With DFT-r2SCAN, we obtain for a H interstitial next to Si replacing La in hexagonal La2O3 (charge state -2) an O Bader charge (one atom, 0.6 Å from the defect center) of -1.55 e, a La Bader charge (one atom, 2.0 Å from the defect center) of 2.06 e, a La Bader charge (one atom, 2.5 Å from the defect center) of 2.07 e, a La Bader charge (one atom, 2.6 Å from the defect center) of 2.07 e, an O Bader charge (one atom, 2.7 Å from the defect center) of -1.56 e and an O Bader charge (one atom, 2.8 Å from the defect center) of -1.36 e.

Calculations on an O atom (in O3; bonded to O, and to C of the surface) of reacted O3 (turned into CH3O3 (with CH3 from the slab, on Si)) on TMS-silylated amorphous SiO2 with 2.1 O-SiMe3 and 2.1 OH per nm² (surface coverage 0.69 nm⁻²) with r2SCAN on r2SCAN+rVV10 geometries (remark: one small patch, and a learned potential made the glass; the surface is metastable, as it has a lower form; other products may be lower) yield an initial-state Bader charge of O (no core hole) of -0.56 e, a Bader charge on core-ionised O, counting the hole's positive charge of -0.30 e and a Bader electrons gained by the adsorbate upon core-hole creation (overestimates the charge transfer) of 0.35.

Calculations on an O atom (bonded to C, and to Mg of the surface; one of 2 alike) of intact adsorbed Mo(CO)6 on MgO(100) (clean surface) (surface coverage 0.71 nm⁻²) with r2SCAN on r2SCAN+rVV10 geometries (remark: a bond of the surface opens) yield an initial-state Bader charge of O (no core hole) of -1.23 e, a Bader charge on core-ionised O, counting the hole's positive charge of -0.75 e and a Bader electrons gained by the adsorbate upon core-hole creation (overestimates the charge transfer) of 0.14.

With DFT-r2SCAN, we obtain for a native O interstitial next to Hf replacing Zr in baddeleyite (ZrO2) (charge -2, atom: O with 3 Zr at 2.09 to 2.19 Å and 5 O at 2.36 to 2.62 Å, part of the defect) a ground-state partial charge on oxygen from Bader analysis of -1.28 e.

With r2SCAN on r2SCAN+rVV10 geometries, we obtain for a surface O atom (bonded to 3 Al; 2.8 Å below the adsorbate-free surface's top heavy atom) beside intact adsorbed pyridine on bare amorphous Al2O3 (coverage 0.90 per nm²) (remark: one small patch, and a learned potential made the glass; a bond of the surface opens) an initial-state Bader charge of O (no core hole) of -1.66 e and a Bader charge on core-ionised O, counting the hole's positive charge of -0.94 e.

Calculations on an O atom (bonded to H and C, and to Si of the surface) of intact adsorbed EtOH on bare Si0.5Ge0.5(100), with buckled dimers (p(2×2)) (coverage 0.82 per nm²) with r2SCAN on r2SCAN+rVV10 geometries (remark: one random arrangement of the alloy) yield an initial-state Bader charge of O (no core hole) of -1.34 e, a Bader charge on core-ionised O, counting the hole's positive charge of -0.87 e and a Bader electrons gained by the adsorbate upon core-hole creation (overestimates the charge transfer) of 0.27.

With DFT-r2SCAN, we obtain for a H interstitial next to Ta replacing Hf in monoclinic HfO2 (charge state 0) a q_Bader(O) at 3.0 Å from the defect centre (mean of 2 atoms, lower-valued of 2 distinct sets there) of -1.31 e, an O QTAIM charge (single atom, 3.0 Å from the defect centre, higher-valued of 2 site types there) of -1.28 e, a Hf Bader charge (one atom, 3.1 Å from the defect center) of 2.65 e, a Hf Bader charge (one atom, 3.5 Å from the defect center) of 2.65 e, an O Bader charge (one atom, 3.5 Å from the defect center) of -1.35 e and a Hf Bader charge (one atom, 3.6 Å from the defect center) of 2.65 e.

With DFT-r2SCAN, we obtain for an O atom (bonded to 1 Si at 1.75 Å and 3 Hf at 2.17 to 2.35 Å; bonded to the added Si; 4.1 Å into the monoclinic HfO2(010) from the electrode's outer plane) at Si on Hf's site (3.2 Å into the monoclinic HfO2(010) from the electrode's outer plane) in a stack of Pt(111)/monoclinic HfO2(010)/Pt(111) stack (remark: one small model of the interface; atoms move off their sites) a ground-state atoms-in-molecules (AIM) charge on O of -1.53 e and an increase in electron population on the core-hole atom from states within about 1 eV of the Fermi energy of 0.00.

Calculations on a surface O atom (bonded to H and 3 Zn; donating an H bond to O; 1.6 Å below the adsorbate-free surface's top heavy atom) beside reacted EtSH (split into C2H5S (on Zn) and H2O (with OH from the slab, with no bond to the surface)) on hydroxylated wurtzite ZnO(10-10) slab with surface densities of 3.0 terminal OH, 3.0 bridging OH and 3.0 H2O per nm² (surface coverage 0.75 nm⁻²) with r2SCAN on r2SCAN+rVV10 geometries (remark: other products may be lower) yield an initial-state Bader charge of O (no core hole) of -1.33 e and a Bader charge on core-ionised O, counting the hole's positive charge of -0.84 e.

With r2SCAN on r2SCAN+rVV10 geometries, we obtain for a surface O atom (bonded to Ga, and to W of the adsorbate; 0.2 Å below the adsorbate-free surface's top heavy atom; one of 2 alike) beside the adsorbed product of the step O-H* + O-WF5* → (O)2WF4* + HF (earlier: WF6 binds at O-H and loses F as HF) on non-crystalline InGaZnO4 carrying 6.9 OH per nm² of surface (surface coverage 0.86 nm⁻²) (remark: one small patch, and a learned potential made the glass; the surface is metastable, as it has a lower form; the product may have lower forms) an initial-state Bader charge of O (no core hole) of -1.09 e and a Bader charge on core-ionised O, counting the hole's positive charge of -0.68 e.

With DFT-r2SCAN, we obtain for an added oxygen atom in amorphous Ru50Zr50 (single cell, most stable site, neighbours Zr 2.08, 2.08, 2.15, 2.40, 2.47 Å) (remark: a learned potential made the glass) a Bader charge on O of -1.43 e, an estimated partial volume per O atom of 6.1 Å3 and a largest displacement of any host atom (here Ru) of 0.57 Å.

With DFT-r2SCAN, we obtain for Sn replacing Ga next to Al replacing Ga in β-Ga2O3 (defect charge +1, Ga site with CN = 6, host d(Ga–O) = 1.94–2.07 Å) a ⟨q_Bader⟩ over 2 O atoms at 3.2 Å from the defect centre of -1.40 e, a ⟨q_Bader⟩ over 2 O atoms at 3.4 Å from the defect centre of -1.30 e, a Ga Bader charge (one atom, 4.0 Å from the defect center) of 2.00 e, a Ga Bader charge (one atom, 4.2 Å from the defect center) of 1.99 e, a Ga Bader charge (one atom, 4.5 Å from the defect center) of 2.00 e and a Ga Bader charge (one atom, 4.7 Å from the defect center) of 2.00 e.

With r2SCAN on r2SCAN+rVV10 geometries, we obtain for a surface O atom (bonded to In, and to W of the adsorbate; 0.6 Å above the adsorbate-free surface's top heavy atom) beside the adsorbed product of the step O-H* + WF6 → O-WF5* + HF on hydroxylated bixbyite In2O3(111), with 3.4 bridging OH per nm² (coverage 0.56 per nm²) (remark: the product may have lower forms) an initial-state Bader charge of O (no core hole) of -0.98 e.

Calculations on an O atom (in O3Ru; bonded to Ru, and to P of the surface) of reacted RuO4 (split into O3Ru (on In and P) and O (on In and P)) on bare InP(110) (coverage 0.68 per nm²) with r2SCAN on r2SCAN+rVV10 geometries (remark: other products may be lower) yield an initial-state Bader charge of O (no core hole) of -1.28 e, a Bader charge on core-ionised O, counting the hole's positive charge of -0.79 e and a Bader electrons gained by the adsorbate upon core-hole creation (overestimates the charge transfer) of 0.48.

Calculations on a H interstitial next to Al replacing Si in zircon-type ZrSiO4 (charge 0, atom: O with 1 H at 0.99 Å, 1 Al at 1.80 Å and 2 Zr at 2.23 to 2.42 Å, 1.0 Å from the defect) with DFT-r2SCAN yield a ground-state partial charge on oxygen from Bader analysis of -1.44 e and a defect-induced change in the Bader charge on oxygen of 0.04 e.

Calculations on Sc replacing Hf next to C replacing O in ordered Hf0.5Zr0.5O2 [Pc, no. 7] (polar orthorhombic phase, Hf and Zr in alternate (001) planes, charge +1, on the O site with 2 Hf at 2.04 to 2.13 Å and 1 Zr at 2.17 Å, atom: O with 1 C at 1.44 Å, 1 Sc at 2.14 Å and 2 Zr at 2.15 to 2.49 Å, 1.4 Å from the defect) with DFT-r2SCAN (remark: the ground state's spin is unsure) yield a ground-state partial charge on oxygen from Bader analysis of -1.23 e and a defect-induced change in the Bader charge on oxygen of 0.09 e.